Simulation summary

zincite (ZnO), vacancy-Al pair (V_Zn–Al_Zn), charge -1, C1 symmetry by r2SCAN (remark: the defect has a further local mode, which wasn't calculated) => average distance between the defect Al atom and 3 neighboring O atoms 1.775 angstrom, net integrated spin magnetization 0 Bohr magnetons
cubic Y2O3, N-Al pair (N_O–Al_Y), charge 0, C1 symmetry by r2SCAN => average distance between the defect Al atom and 3 neighboring O atoms 1.856 angstrom, N–Al bond length at the defect 1.944 angstrom, net integrated spin magnetization 1 Bohr magnetons